Computed values

formula & case & method & remark & result \\
\hline
(010) β-Ga₂O₃ hydroxylated to 5.8 bridging and 5.8 terminal OH/nm² & Cl atom (in AlCl2; bonded to Al) of the adsorbed product of the step O-H* + AlCl3 → O-AlCl2* + HCl, coverage 0.73 per nm² & r2SCAN on r2SCAN+rVV10 geometries & the product may have lower forms & ground-state Bader charge of Cl -0.82 e; net Bader charge of the core-ionized chlorine atom, core-hole charge included 0.02 e; extra electrons in the adsorbate's Bader volumes with the core hole relative to the ground state (overestimate of charge transfer) 0.16 \\
hexagonal La₂O₃ with a bare (0001) surface & Cl atom (in Cl4Si2; bonded to Si; one of 2 alike) of reacted Si2Cl6 (split into Cl4Si2 (on La and O) and 2 × Cl (on La)), coverage 0.83 per nm² & r2SCAN on r2SCAN+rVV10 geometries & other products may be lower & ground-state Bader charge of Cl -0.74 e; spread of initial-state Cl 2p3/2 binding-energy shifts over like sites (maximum minus minimum) 0.14 eV \\